Calculated properties

- missing Ge atom close to the GeO2/Ge(001) heterointerface, 0.1 Å into the amorphous GeO2 from interface 2, at a site bonded to 1 Ge + 3 O: HSE06 (remark: one site in one model; one charge is only metastable; includes a wider rearrangement of the stack; the carrier is trapped on other atoms nearby; not converged with the cell's size; this method missed its lab check) (+1/0) charge transition level above the VBM of amorphous GeO2 2.32 eV, thermodynamic transition level (+1/0), energy below the conduction band minimum of amorphous GeO2 2.87 eV
- In:CdSe in the wurtzite (P6₃mc) structure at [In] = 2.4×10²⁰ cm⁻³, i.e. 1.39% of the Cd sites, periodic array of neutral dopants, at the undoped r2SCAN+rVV10 lattice, no spin-orbit coupling: TASK on r2SCAN geometries (remark: not checked against measurements) rms electron–impurity matrix element times supercell volume at momentum transfer 0.30 Å⁻¹, 0.56 eV from the band edge 350 eV Å³
- alpha-quartz SiO2 (P3221), Mg on Si's site next to N on O's site, in its lowest form at each charge: HSE06 (remark: depends on the cell's size; not checked against measurements) d(ET − EV)/dp, +2/+1 level -168 meV/GPa, pressure coefficient of EC − ε(+2/+1) 273 meV/GPa
- Ru (P63/mmc), Si-F pair (Si on Ru's site and F off-centre on a vacant Ru site), 96-site supercell, 3.23 Å apart, on lattice sites 2.65 Å apart, sharing no host neighbours, F beside 3 Ru: r2SCAN change in relaxation volume upon pair formation -0.1 Å^3, maximum host-atom displacement 0.06 Å, q_Bader(Si) 0.30 e, minimum Si-Ru distance 2.63 Å, distance of the silicon atom from its nominal lattice position 0.01 Å, q_Bader(F) -0.68 e
- Al3Ru2 (I4/mmm, No. 139), Ga diffusion via vacancies, on Al's site, paired with a vacancy of Al: RPBE on r2SCAN geometries (remark: not checked against measurements) impurity–vacancy binding energy (positive if attractive) 0.06 eV
- GaInO4Zn (R3m, No. 160), Co_In, ordered model, charge +1, 1 unpaired electron: HSE06 (remark: its small supercell probably lowers the symmetry) on-site IFC of Co (softest axis) 20.3 eV/Å², Co self-force constant in the principal direction of intermediate stiffness 27.3 eV/Å², largest eigenvalue of the on-site force-constant matrix of Co 27.3 eV/Å²
- a-Al2O3 on a-InGaZnO4, added S atom (bonded to 3 O at 1.48 to 1.54 Å and 1 In at 2.57 Å; 0.9 Å into the amorphous InGaZnO4 from the interface) at an O vacancy with added S (charge +6; 0.9 Å into the amorphous InGaZnO4 from the interface) in a stack: HSE06 ΔSCF (remark: atoms' shifts narrowly missed their lab check; one small model of the interface; includes a wider rearrangement of the stack; an unsure alignment; atoms move off their sites) S 2p3/2 core-level binding energy referenced to the a-InGaZnO4 VBM (calibrated against one experimental line) 167.14 eV
- gaseous AlMe2(OH2), name: aquadimethylaluminium: binary-encounter-Bethe (BEB) theory on G0W0 levels//ωB97X-D3(BJ) (remark: not checked against measurements) 50 eV total electron ionisation (EI) cross-section 13.1 Å², 70 eV total electron ionisation (EI) cross-section 13.3 Å², 100 eV total electron ionisation (EI) cross-section 12.6 Å², 200 eV total electron ionisation (EI) cross-section 9.66 Å², 500 eV total electron ionisation (EI) cross-section 5.53 Å², 1000 eV total electron ionisation (EI) cross-section 3.32 Å²
- CO-covered Si/Ti-terminated Ti5Si3(0001), 1.44 nm² cell: r2SCAN+rVV10//rev-vdW-DF2 (remark: not checked against measurements; run without spin, with rev-vdW-DF2's change with spin added) average E_ads at 2.8 adsorbates/nm², negative for exothermic adsorption -2.30 eV, average E_ads at 4.2 adsorbates/nm², negative for exothermic adsorption -1.91 eV
- amorphous In-Zn oxide (In:Zn = 1:2), In atom (bonded to 5 O at 2.10 to 2.33 Å), defect-free, quenched sample 5: HSE06 on r2SCAN geometries (remark: such values missed their lab check, which had only other elements; a learned potential made the glass) indium-115 quadrupolar coupling C_Q -139 MHz
- first transition state in the aqueous cleavage of the Si-H bond of Si(SiH3)3-H (a cluster model of silicon) by OH⁻, 4 further explicit waters, etchant at 1 mol/L, associative path; at this point: Si-O forms: B3LYP-D4/C-PCM Si–H_LG distance (LG: leaving group) 1.550 Å, unsigned wavenumber of the imaginary mode 110 1/cm, bond-forming Si–O distance 2.259 Å, attack angle relative to the bond to the leaving group 178 degrees
- Bi adatom on Ta(110): PBEsol (remark: the same calculation in r2SCAN+rVV10 missed its lab check on barriers) minimum activation energy for surface diffusion by hopping 0.376 eV
- gas-phase dissociation BMe2(NiPr2) → BMe2 + NiPr2: r2SCAN-D4//ωB97X-D3(BJ) (remark: not checked against measurements) energy required to break the bond at T = 0 K 4.68 eV
- elementary step SiIOH* + * → SiOH* + I* on Mo5Si3(110) with Si termination: harmonic transition-state theory on RPBE//rev-vdW-DF2 base-10 logarithm of the forward reaction rate constant in s⁻¹ at 200 °C 8.6, base-10 logarithm of the forward reaction rate constant in s⁻¹ at 300 °C 9.3, base-10 logarithm of the forward reaction rate constant in s⁻¹ at 400 °C 9.8, log10 of the reverse rate coefficient in s⁻¹ per surface site at 300 °C, for unit coverages of the reacting species 4.9
- dissociation of adsorbed Hf(NH)F3 into adsorbed HfNF3 and H on the Hf/N-terminated HfN(100) surface: optB88-vdW//rev-vdW-DF2 (remark: the same calculation in rev-vdW-DF2 missed its lab check; the barrier may be too low, as DFT didn't follow the whole path) energy barrier for the surface reaction from the adsorbed initial state 1.49 eV
- antipolar orthorhombic Pbca Hf0.5Zr0.5O2 with cation fractions of 12.5% lanthanum and 6.25% molybdenum, stress-free, one quasi-random Hf13Zr13La4Mo2O64 cell: PBEsol (remark: not checked against measurements) ΔE vs. Pca2_1 6.2 meV per formula unit
- bare Co(0001), band of the bend of NH bonded to C and two Co (mixed with the bend of CH bonded to two C; C-C stretch of CH bonded to two C; the 2nd highest in wavenumber of 3 such; one mode per cell) at the reacting site after the step aniline → NHPh* + H* (aniline dissociates at a bond to H), 0.8 nm² cell: PBEsol (remark: not checked against measurements; the product may have lower forms) absolute IR intensity A per cell (E-field perpendicular to the surface) 2.6 km/mol
- amorphous phase of In-Ga-Zn-O with 2:1:1 cation stoichiometry, In atom (with a share of the trapped electrons; neighbours O at 2.14, 2.17, 2.21 and 2.39 Å; H at 2.30 Å; nearest metal Zn at 2.88 Å; 1.89 Å from the defect) at an O vacancy with one H 2.6 Å away (charge -1; as H on metal; the missing O was bonded to 2 In and 2 Zn; the metals nearest to the vacant site are Zn at 1.6 Å, In at 1.9 Å, In at 2.1 Å, Zn at 2.5 Å and Zn at 3.5 Å): r2SCAN ΔSCF (remark: not checked against measurements; a learned potential made the glass; metals trap two of the electrons, and in HSE06 such forms are almost never as stable as charge +1; without the cell's charged background, about 0.2 eV higher per unit of positive charge) indium 3d core-level binding energy minus its mean value in the film without defects 0.03 eV
- ZnEt2 adsorbed on β-Si3N4(0001) with 6.0 Cl and 6.0 NH per nm², coverage 0.67 per nm², intact: r2SCAN+rVV10 (remark: not checked against measurements; at best metastable, as a reacted form is lower in r2SCAN+rVV10) Ead (negative values indicate attraction to the surface) -0.42 eV
- monoclinic Ga2O3, (V_O + Sn_Ga) complex, on the Ga site with 6 O neighbours at a mean 2.00 Å and the O site with 4 Ga neighbours at a mean 2.01 Å, net spin 1 μB at charge +2 and 0 μB at charge +1, in a metastable form at charge +2 and +1: HSE06 (remark: one charge is never the lowest (negative U); the pair isn't bound at some charges; the host also self-traps holes; such values missed their lab check) FWHM at 0 K of the luminescence from hole capture by a centre of charge +1 0.50 eV
- a-GaZnO (Ga:Zn = 1:1), Ga atom (bonded to 4 O; 3.56 Å from the defect) at an O vacancy (charge +2; the missing O was bonded to 2 Ga and 1 Zn; nearest metals Zn at 2.5 Å, Ga at 2.9 Å, Ga at 2.9 Å, Zn at 2.9 Å and Ga at 3.1 Å): r2SCAN (remark: such values missed their lab check; a learned potential made the glass; includes a lasting rearrangement of the glass) gallium-71 quadrupolar coupling C_Q 15.5 MHz, quadrupole asymmetry parameter η 0.34
- the reaction TiBr4* → TiBr3* + Br* on Al-terminated γ-TiAl(110) precovered with 6.6 C2H5 per nm², 1.37 nm² cell: harmonic transition-state theory on r2SCAN+rVV10//rev-vdW-DF2 (remark: the same calculation in rev-vdW-DF2 missed its lab check on clean surfaces' barriers; the surface itself rearranges; the energy of spin polarization is rev-vdW-DF2's; the program warned about an electronic state; the barrier may be too high, as the path starts above the reactants' lowest state; the layer rearranges into a higher form than its reference, and a lower one may exist; may include a further rebuilding of the surface; the slab's lower magnetic state isn't used; may be too fast, as any rise to the separated fragments isn't counted) base-10 logarithm of the forward reaction rate constant in s⁻¹ at 200 °C -9.7, base-10 logarithm of the forward reaction rate constant in s⁻¹ at 300 °C -5.8, base-10 logarithm of the forward reaction rate constant in s⁻¹ at 400 °C -3.1
- gas-phase abstraction SiH(N(CH3)2)3 + Br → Si(N(CH3)2)3 + HBr: collision-limit rate theory on PW6B95-D3(BJ)//ωB97X-D3(BJ) (remark: no saddle was found, and the real rate may be far lower) log10 of an upper limit on the rate constant (cm³ molecule⁻¹ s⁻¹) at 100 °C in the high-pressure limit -10.8, log10 of an upper limit on the rate constant (cm³ molecule⁻¹ s⁻¹) at 200 °C in the high-pressure limit -10.1, log10 of an upper limit on the rate constant (cm³ molecule⁻¹ s⁻¹) at 300 °C in the high-pressure limit -9.8, log10 of an upper limit on the rate constant (cm³ molecule⁻¹ s⁻¹) at 400 °C in the high-pressure limit -9.6
- the first transition state in the aqueous cleavage of the Si-N bond of Si(NHSiH3)2(NH2)-NHSiH3 (a cluster model of silicon nitride) by HF2⁻ with NH4⁺, 3 further explicit waters, etchant at 1 mol/L, its parts already together, associative path; at this point: Si-F forms: ωB97M-V/SMD//B3LYP-D4 Si(central)–N(leaving) Wiberg index 0.72, intrinsic atomic orbital partial charge on the central silicon atom 1.75 e, IAO charge on the leaving N -1.19 e, Wiberg index of the developing Si···F bond 0.17
- lone iridium adatom at a B step on Ir(111) whose edge has aluminum in every second site: r2SCAN+rVV10 (remark: this method missed its lab check on barriers; the adatom is metastable, as it's lower once it enters or rearranges the surface; the program warned about an electronic state; the added element's arrangement is assumed) energy barrier for an adatom at the upper step edge to descend by exchange with a step-edge atom 0.171 eV
- intermediate of the gas-phase ligand exchange Ir(hfac)(CO)2 + AlCl3 → IrCl(CO)2 + Al(hfac)Cl2, singlet, with both the old and the new bonds; hfac: hexafluoroacetylacetonate: ωB97X-D3(BJ) relative entropy at 298 K and 1 bar (vs. separated reactants) -173.2 J/(mol K), Hirshfeld charge of the first reactant fragment 0.12 e
- a-InGaO (In:Ga = 2:1), Ga atom (bonded to 4 O; 2.89 Å from the defect) at interstitial H (charge -1; as a hydroxyl; nearest metals In at 2.5 Å, Ga at 2.7 Å, In at 2.8 Å, In at 2.8 Å and Ga at 2.9 Å): r2SCAN (remark: not checked against measurements; a learned potential made the glass; it may ionize in a larger cell; metals trap two of the electrons, and in HSE06 such forms are almost never as stable as charge +1; includes a lasting rearrangement of the glass; without the cell's charged background, about 0.2 eV higher per unit of positive charge; with the core hole its sign may differ) initial-state ΔBE(Ga 1s) vs. the Ga mean in the defect-free film -0.34 eV, initial-state Ga 1s core-level shift (CLS) from the same atom's binding energy in the pristine structure -0.69 eV
- hexagonal wurtzite AlN(0001) slab between the Ti-terminated (111) surfaces of two TiN electrodes shorted together, 8 cation planes thick, rock-salt TiN strained to fit the film, abrupt single-domain model, with 1/3 N added for each outermost cation at its top interface, polarized toward the top interface, planes counted from the interface that the polarization points away from: r2SCAN+rVV10 (remark: not checked against measurements) layer-averaged cation Bader charge (cation layer 7) 2.40 e, layer-averaged cation Bader charge (cation layer 8) 1.86 e
- short-circuited asymmetric capacitor of tetragonal PbTiO3 (001) (P4mm) on SrRuO3(001) with SrO termination, topped by Ir(001), 17 cation planes thick, ending in TiO2, cubic perovskite SrRuO3 and fcc Ir strained to fit the film, abrupt single-domain model, polarized away from the top interface: r2SCAN+rVV10 (remark: not checked against measurements) out-of-plane lattice strain in the center of the film relative to bulk under the same in-plane strain -1.5 %, bulk value of the average out-of-plane cation–anion polar shift 0.41 Å
- rutile GeO2 (P42/mnm), vanadium (V, which isn't a vacancy) on Ge's site, charge -1, spin 1, about D2h symmetry: HSE06 net unpaired spin on all germanium atoms combined 0.04 electrons, net unpaired spin on all oxygen atoms combined 0.14 electrons, net unpaired spin on all vanadium atoms combined 1.82 electrons
- amorphous In2O3, O atom (of a hydroxyl; neighbours In at 2.11 Å (which has 6 O), In at 2.20 Å (6 O), In at 2.33 Å (6 O); H at 0.974 Å; 0.97 Å from the defect) at interstitial H (charge +1; as a hydroxyl; nearest metals In at 2.5 Å, In at 2.6 Å, In at 2.6 Å, In at 3.0 Å and In at 3.4 Å): HSE06 on r2SCAN geometries (remark: such values missed their lab check; a learned potential made the glass) oxygen-17 quadrupolar coupling C_Q -5.73 MHz, quadrupole asymmetry parameter η 0.39
- V_O with NH added, near the amorphous HfO2/amorphous SiO2 interface, 1.2 Å into the amorphous HfO2 from interface 1: HSE06 (remark: one site in one model; shallow levels aren't counted; the passivant doesn't stay bonded at the defect; includes a wider rearrangement of the stack; a more oxidized form may be more stable; its depth differs with its charge) equilibrium charge state for EF = E_VBM of a-HfO2 6 e, stable charge state at the CBM of amorphous HfO2 0.00 e